BaGe2InSe6 (C2/c) was studied in r2SCAN+rVV10, where its quadrupole coupling size (In) equals 93.1 MHz, its highest NQR line (In) equals 14.8 MHz, its field gradient Vzz (Ge) equals 5.43 ×10²¹ V/m², its field gradient's asymmetry (Ge) equals 0.16, its quadrupole coupling size (Ge) equals 25.7 MHz and its highest NQR line (Ge) equals 4.28 MHz.

AuBiSb (C2) was studied in r2SCAN+rVV10, where its quadrupole coupling size (Sb) equals 65.1 MHz and its highest NQR line (Sb) equals 17.9 MHz.

Within DFT (r2SCAN), Cr2NiRh (P4/mmm) is found to have a quadrupole coupling size (Ni) of 2.14 MHz, a highest NQR line (Ni) of 1.07 MHz, a field gradient Vzz (Rh) of 0.62 ×10²¹ V/m² and a field gradient's asymmetry (Rh) of 0.00.

TiAsTe (Immm) was studied in DFT (r2SCAN), where its quadrupole coupling size (As) equals 154 MHz, its highest NQR line (As) equals 77.4 MHz, its field gradient Vzz (Te) equals -9.96 ×10²¹ V/m² and its field gradient's asymmetry (Te) equals 0.81.

NaO4OsRb (I-4) was studied in DFT (r2SCAN), where its quadrupole coupling size (Na) equals 0.395 MHz, its highest NQR line (Na) equals 0.197 MHz, its field gradient Vzz (O) equals 8.25 ×10²¹ V/m², its field gradient's asymmetry (O) equals 0.48, its quadrupole coupling size (O) equals 5.11 MHz and its highest NQR line (O) equals 1.47 MHz.

As2H2KO8Sc (C2/c) was studied in DFT (r2SCAN), where its quadrupole coupling size (Sc) equals 3.12 MHz, its highest NQR line (Sc) equals 0.667 MHz, its field gradient Vzz (H) equals 3.00 ×10²¹ V/m², its field gradient's asymmetry (H) equals 0.15, its quadrupole coupling size (H) equals 0.207 MHz and its highest NQR line (H) equals 0.163 MHz.

Within DFT (r2SCAN), La2Pd4Zn3Al (P-4m2) is found to have a quadrupole coupling size (Al) of 3.20 MHz and a highest NQR line (Al) of 0.960 MHz.

Within r2SCAN+rVV10, CuF8Zn2 (P-1) is found to have a quadrupole coupling size (Zn) of 11.0 MHz and a highest NQR line (Zn) of 3.08 MHz.

CaNiCu2 (R-3m) was studied in DFT (r2SCAN), where its quadrupole coupling size (Ni) equals 3.35 MHz, its highest NQR line (Ni) equals 1.68 MHz, its field gradient Vzz (Cu) equals 5.06 ×10²¹ V/m², its field gradient's asymmetry (Cu) equals 0.00, its quadrupole coupling size (Cu) equals 26.9 MHz and its highest NQR line (Cu) equals 13.5 MHz.

ScVO3 (R-3) was studied in r2SCAN+U, where its quadrupole coupling size (V) equals 10.4 MHz, its highest NQR line (V) equals 2.22 MHz, its field gradient Vzz (O) equals -3.18 ×10²¹ V/m², its field gradient's asymmetry (O) equals 0.32, its quadrupole coupling size (O) equals 1.97 MHz and its highest NQR line (O) equals 0.578 MHz.

La2MgNiO6 (R-3) was studied in r2SCAN+U, where its quadrupole coupling size (Mg) equals 1.07 MHz, its highest NQR line (Mg) equals 0.320 MHz, its field gradient Vzz (Ni) equals -0.32 ×10²¹ V/m², its field gradient's asymmetry (Ni) equals 0.00, its quadrupole coupling size (Ni) equals 1.26 MHz and its highest NQR line (Ni) equals 0.631 MHz.

CuNiS2 (Cmc21) was studied in DFT (r2SCAN), where its quadrupole coupling size (Ni) equals 6.32 MHz and its highest NQR line (Ni) equals 3.32 MHz.

Within r2SCAN+U, CuMg30O32V (Pmmm) is found to have a quadrupole coupling size (V) of 9.39 MHz and a highest NQR line (V) of 1.87 MHz.

Within r2SCAN+rVV10, ordered Mg0.5Zn0.5Te (P-4m2) is found to have a quadrupole coupling size (Zn) of 1.87 MHz, a highest NQR line (Zn) of 0.562 MHz, a field gradient Vzz (Te) of -13.7 ×10²¹ V/m² and a field gradient's asymmetry (Te) of 0.88.

CsNaPtBi2 (Cmcm) was studied in r2SCAN+rVV10, where its quadrupole coupling size (Na) equals 2.75 MHz, its highest NQR line (Na) equals 1.40 MHz, its field gradient Vzz (Bi) equals 52.9 ×10²¹ V/m², its field gradient's asymmetry (Bi) equals 0.19, its quadrupole coupling size (Bi) equals 540 MHz and its highest NQR line (Bi) equals 89.7 MHz.

BaAuSb (I41md) was studied in r2SCAN+rVV10, where its quadrupole coupling size (Sb) equals 348 MHz and its highest NQR line (Sb) equals 104 MHz.